CaIn2Ge2 (P-3m1) by DFT-r2SCAN → electronic DOS in a window of about ±0.2 eV centered on the Fermi energy 0.099 states/eV per atom, direction-averaged Drude plasma frequency 1.702 eV, Drude ħω_p (ab-plane component) 1.913 eV, unscreened plasma frequency along c 1.174 eV, ⟨ρλ⟩ (orientational average) 99.47 10⁻¹⁶ Ω m², ρλ figure of merit for basal-plane transport 82.57 10⁻¹⁶ Ω m²
CaAuZn3 (I4mm) by r2SCAN+D3(BJ)-ATM → electronic DOS in a window of about ±0.2 eV centered on the Fermi energy 0.435 states/eV per atom
MoNi (P4/mmm) by HISS → electronic DOS in a window of about ±0.2 eV centered on the Fermi energy 0.625 states/eV per atom, mean carrier speed at the Fermi energy 5.601 10⁵ m/s, arithmetic mean of the Voigt and Reuss shear moduli 116.2 GPa, Young's modulus (Voigt–Reuss–Hill average) 306.1 GPa, single-crystal elastic constant C11 540.2 GPa, single-crystal elastic constant C12 109.5 GPa
Sc3C2 (R-3c) by OFR2 → electronic DOS in a window of about ±0.2 eV centered on the Fermi energy 0.695 states/eV per atom, total-energy difference E − E_P-3m1 31.38 meV atom⁻¹
Nb6PtSn (Pm-3) by DFT-r2SCAN → electronic DOS in a window of about ±0.2 eV centered on the Fermi energy 1.402 states/eV per atom
HfTaS3Se (P3m1) by r2SCAN-L → electronic DOS in a window of about ±0.2 eV centered on the Fermi energy 0.378 states/eV per atom
Ag9Cu (P4/mmm) by DFT-HSE06 → electronic DOS in a window of about ±0.2 eV centered on the Fermi energy 0.243 states/eV per atom
VRhSb (F-43m) by DFT (LDA) → electronic DOS in a window of about ±0.2 eV centered on the Fermi energy 0.901 states/eV per atom, mean carrier speed at the Fermi energy 1.736 10⁵ m/s, spin polarization near the Fermi level 98.17 %, maximum spin magnetic moment on a single atom 1.030 μB
Nb4Mo3Ni (Pmmm) by DFT-HSE06 → electronic DOS in a window of about ±0.2 eV centered on the Fermi energy 0.667 states/eV per atom
Ti2Ag4Ni2B (I4/mmm) by DFT-HSE06 → electronic DOS in a window of about ±0.2 eV centered on the Fermi energy 0.396 states/eV per atom, spin polarization near the Fermi level 31.05 %, maximum spin magnetic moment on a single atom 1.588 μB
NiAg3In2 (Pm), constrained to the AuAg3In2 lattice by DFT-PBEsol → electronic DOS in a window of about ±0.2 eV centered on the Fermi energy 0.387 states/eV per atom, direction-averaged Drude plasma frequency 5.333 eV, ⟨ρλ⟩ (orientational average) 13.17 10⁻¹⁶ Ω m²
Mg3Co2Cu (Cmmm) by vdW-DF-cx → electronic DOS in a window of about ±0.2 eV centered on the Fermi energy 0.774 states/eV per atom